AuCu3-type YIn₃, under biaxial strain of -4.5% in the (001) plane by WC (remark: doubtful) => mean Fermi velocity 6.451 10⁵ m/s